{"compound": "amorphous In-Ga-Zn oxide (In:Ga:Zn = 1:1:2)", "system": "Zn atom (bonded to 5 O at 2.00 to 2.17 Å), defect-free, quenched sample 2", "method": "r²SCAN", "remark": "such values missed their lab check; a learned potential made the glass", "quadrupole coupling C_Q of ⁶⁷Zn [MHz]": 21.6, "field-gradient asymmetry η": 0.44}
{"compound": "amorphous multicomponent oxide with In, Ga and Zn cations in a mole ratio of 1:3:6", "system": "Zn atom (bonded to 5 O; 2.73 Å from the defect) at interstitial H (charge -1; as a hydroxyl; nearest metals Zn at 2.3 Å, Zn at 2.4 Å, Ga at 2.4 Å, Zn at 2.7 Å and Zn at 2.9 Å)", "method": "LAK on r2SCAN geometries", "remark": "such values missed their lab check; a learned potential made the glass; metals trap two of the electrons, and in HSE06 such forms are almost never as stable as charge +1", "quadrupole coupling C_Q of ⁶⁷Zn [MHz]": 25.1}
{"compound": "amorphous InGaZnO4", "system": "Zn atom (bonded to 4 O; 3.78 Å from the defect) at interstitial H (charge -1; as a hydroxyl; nearest metals Ga at 2.4 Å, In at 2.6 Å, Ga at 2.7 Å, Zn at 2.8 Å and In at 3.3 Å)", "method": "LAK on r2SCAN geometries", "remark": "such values missed their lab check; a learned potential made the glass; it may ionize in a larger cell; metals trap two of the electrons, and in HSE06 such forms are almost never as stable as charge +1", "quadrupole coupling C_Q of ⁶⁷Zn [MHz]": 29.2}
{"compound": "non-crystalline Ga-Zn oxide of metal composition Ga:Zn = 1:5", "system": "Zn atom (bonded to 4 O at 1.91 to 2.02 Å) (the 2nd highest in coupling of 3 such), quenched structure 1, no defects", "method": "LAK on r2SCAN geometries", "remark": "such values missed their lab check; a learned potential made the glass", "quadrupole coupling C_Q of ⁶⁷Zn [MHz]": 24.0}
{"compound": "amorphous multicomponent oxide with In, Ga and Zn cations in a mole ratio of 3:2:1", "system": "Zn atom (bonded to 5 O at 2.01 to 2.16 Å), quenched structure 1, no defects", "method": "r²SCAN", "remark": "such values missed their lab check; a learned potential made the glass", "quadrupole coupling C_Q of ⁶⁷Zn [MHz]": -12.2, "field-gradient asymmetry η": 0.54}
{"compound": "non-crystalline In-Zn oxide of metal composition In:Zn = 1:1", "system": "Zn atom (bonded to 4 O at 1.89 to 2.01 Å), quenched structure 4, no defects", "method": "HSE06 on r2SCAN geometries", "remark": "such values missed their lab check; a learned potential made the glass", "quadrupole coupling C_Q of ⁶⁷Zn [MHz]": 26.3}
{"compound": "amorphous In-Ga-Zn oxide (In:Ga:Zn = 2:1:3)", "system": "Zn atom (bonded to 4 O at 1.94 to 2.01 Å), defect-free, quenched sample 2", "method": "r2SCAN with semicore states", "remark": "such values missed their lab check; a learned potential made the glass; the sign means little, as η is near 1", "quadrupole coupling C_Q of ⁶⁷Zn [MHz]": 12.5}
{"compound": "amorphous multicomponent oxide with In, Ga and Zn cations in a mole ratio of 4:2:3", "system": "Zn atom (bonded to 4 O; 3.90 Å from the defect) at an O vacancy (charge 0; the missing O was bonded to 3 In and 1 Zn; nearest metals In at 1.8 Å, Zn at 1.8 Å, In at 2.5 Å, In at 3.1 Å and Zn at 3.6 Å)", "method": "LAK on r2SCAN geometries", "remark": "such values missed their lab check; a learned potential made the glass", "quadrupole coupling C_Q of ⁶⁷Zn [MHz]": -20.6}
{"compound": "amorphous multicomponent oxide with In, Ga and Zn cations in a mole ratio of 2:1:2", "system": "Zn atom (bonded to 4 O; 3.38 Å from the defect) at an O vacancy holding one H (charge -1; as H on metal; the missing O was bonded to 3 In and 1 Ga; nearest metals Ga at 1.6 Å, In at 2.2 Å, In at 2.4 Å, In at 2.5 Å and Ga at 3.4 Å)", "method": "LAK on r2SCAN geometries", "remark": "such values missed their lab check; a learned potential made the glass; the structure isn't a minimum in HSE06; it may ionize in a larger cell; metals trap two of the electrons, and in HSE06 such forms are almost never as stable as charge +1; the sign means little, as η is near 1", "quadrupole coupling C_Q of ⁶⁷Zn [MHz]": -18.6}
{"compound": "amorphous multicomponent oxide with In, Ga and Zn cations in a mole ratio of 3:1:2", "system": "Zn atom (bonded to 4 O at 1.94 to 2.06 Å), quenched structure 3, no defects", "method": "HSE06 on r2SCAN geometries", "remark": "such values missed their lab check; a learned potential made the glass", "quadrupole coupling C_Q of ⁶⁷Zn [MHz]": 33.2}
{"compound": "non-crystalline In-Zn oxide of metal composition In:Zn = 1:3", "system": "Zn atom (bonded to 4 O at 1.97 to 2.06 Å), quenched structure 4, no defects", "method": "LAK on r2SCAN geometries", "remark": "such values missed their lab check; a learned potential made the glass", "quadrupole coupling C_Q of ⁶⁷Zn [MHz]": 36.4}
{"compound": "non-crystalline Ga-Zn oxide of metal composition Ga:Zn = 1:2", "system": "Zn atom (bonded to 4 O; 3.96 Å from the defect) at an O vacancy holding two H (charge 0; as two H on metals; the missing O was bonded to 2 Ga and 1 Zn; nearest metals Ga at 1.8 Å, Zn at 2.0 Å, Zn at 2.5 Å, Zn at 2.6 Å and Zn at 3.5 Å)", "method": "LAK on r2SCAN geometries", "remark": "such values missed their lab check; a learned potential made the glass; includes a lasting rearrangement of the glass", "quadrupole coupling C_Q of ⁶⁷Zn [MHz]": 30.8}
{"compound": "amorphous multicomponent oxide with In, Ga and Zn cations in a mole ratio of 1:3:2", "system": "Zn atom (neighbours O at 1.96, 2.00 and 2.00 Å; H at 1.69 and 2.07 Å; nearest metal Ga at 2.94 Å; 1.69 Å from the defect) at an O vacancy holding two H (charge 0; as two H on metals; the missing O was bonded to 1 In, 1 Ga and 2 Zn; nearest metals Zn at 1.7 Å, Ga at 1.9 Å, Zn at 2.3 Å, In at 2.4 Å and Zn at 3.5 Å)", "method": "HSE06 on r2SCAN geometries", "remark": "such values missed their lab check; a learned potential made the glass", "quadrupole coupling C_Q of ⁶⁷Zn [MHz]": -9.6, "field-gradient asymmetry η": 0.67}
{"compound": "amorphous multicomponent oxide with In, Ga and Zn cations in a mole ratio of 1:1:4", "system": "Zn atom (bonded to 4 O at 1.89 to 2.04 Å), quenched structure 1, no defects", "method": "HSE06 on r2SCAN geometries", "remark": "such values missed their lab check; a learned potential made the glass", "quadrupole coupling C_Q of ⁶⁷Zn [MHz]": 37.5}
{"compound": "amorphous In-Ga-Zn oxide (In:Ga:Zn = 5:1:6)", "system": "Zn atom (bonded to 5 O; 2.77 Å from the defect) at interstitial H (charge +1; as a hydroxyl; nearest metals Zn at 2.4 Å, Zn at 2.4 Å, In at 2.5 Å, Zn at 2.8 Å and In at 2.9 Å)", "method": "HSE06 on r2SCAN geometries", "remark": "such values missed their lab check; a learned potential made the glass", "quadrupole coupling C_Q of ⁶⁷Zn [MHz]": 22.5}
{"compound": "amorphous multicomponent oxide with In, Ga and Zn cations in a mole ratio of 5:1:3", "system": "Zn atom (bonded to 4 O at 1.94 to 2.01 Å), quenched structure 4, no defects", "method": "LAK on r2SCAN geometries", "remark": "such values missed their lab check; a learned potential made the glass", "quadrupole coupling C_Q of ⁶⁷Zn [MHz]": 15.6}
{"compound": "non-crystalline In-Zn oxide of metal composition In:Zn = 1:5", "system": "Zn atom (bonded to 5 O at 1.97 to 2.40 Å), quenched structure 2, no defects", "method": "LAK on r2SCAN geometries", "remark": "such values missed their lab check; a learned potential made the glass", "quadrupole coupling C_Q of ⁶⁷Zn [MHz]": 9.5}
{"compound": "non-crystalline In-Zn oxide of metal composition In:Zn = 1:2", "system": "Zn atom (bonded to 4 O; 3.39 Å from the defect) at an O vacancy holding one H (charge -1; as H on metal; the missing O was bonded to 2 In and 2 Zn; nearest metals Zn at 1.9 Å, Zn at 2.0 Å, In at 2.2 Å, In at 2.4 Å and Zn at 3.3 Å)", "method": "LAK on r2SCAN geometries", "remark": "such values missed their lab check; a learned potential made the glass; it may ionize in a larger cell; metals trap two of the electrons, and in HSE06 such forms are almost never as stable as charge +1", "quadrupole coupling C_Q of ⁶⁷Zn [MHz]": 31.3}
{"compound": "amorphous multicomponent oxide with In, Ga and Zn cations in a mole ratio of 1:2:1", "system": "Zn atom (bonded to 3 O; to 4 O without the defect; 1.56 Å from the defect) at an O vacancy (charge 0; the missing O was bonded to 1 Ga and 3 Zn; nearest metals Zn at 1.5 Å, Zn at 1.6 Å, Zn at 1.6 Å, Ga at 2.7 Å and In at 3.5 Å)", "method": "HSE06 on r2SCAN geometries", "remark": "such values missed their lab check; a learned potential made the glass", "quadrupole coupling C_Q of ⁶⁷Zn [MHz]": 24.5}
{"compound": "amorphous multicomponent oxide with In, Ga and Zn cations in a mole ratio of 3:1:1", "system": "Zn atom (bonded to 4 O; 2.98 Å from the defect) at an O vacancy holding one H (charge -1; as H on metal; the missing O was bonded to 2 In and 1 Zn; nearest metals In at 1.6 Å, In at 2.1 Å, In at 2.2 Å, Zn at 2.6 Å and Zn at 3.1 Å)", "method": "LAK on r2SCAN geometries", "remark": "such values missed their lab check; a learned potential made the glass; it may ionize in a larger cell; metals trap two of the electrons, and in HSE06 such forms are almost never as stable as charge +1", "quadrupole coupling C_Q of ⁶⁷Zn [MHz]": 21.4}
{"compound": "non-crystalline Ga-Zn oxide of metal composition Ga:Zn = 1:1", "system": "Zn atom (bonded to 4 O; 2.65 Å from the defect) at an O vacancy holding one H (charge +1; as H on metal; the missing O was bonded to 1 Ga and 3 Zn; nearest metals Zn at 1.7 Å, Zn at 1.8 Å, Zn at 2.6 Å, Ga at 3.2 Å and Ga at 3.2 Å)", "method": "LAK on r2SCAN geometries", "remark": "such values missed their lab check; a learned potential made the glass; includes a lasting rearrangement of the glass", "quadrupole coupling C_Q of ⁶⁷Zn [MHz]": 29.2}
{"compound": "amorphous multicomponent oxide with In, Ga and Zn cations in a mole ratio of 2:2:1", "system": "Zn atom (neighbours O at 1.91, 1.97, 2.00 and 2.07 Å; nearest metal Ga at 3.11 Å; 2.37 Å from the defect) at interstitial H (charge +1; as a hydroxyl; nearest metals Zn at 2.4 Å, Zn at 2.4 Å, In at 2.7 Å, In at 3.4 Å and Ga at 3.5 Å)", "method": "r²SCAN", "remark": "such values missed their lab check; a learned potential made the glass", "quadrupole coupling C_Q of ⁶⁷Zn [MHz]": -16.1, "field-gradient asymmetry η": 0.61}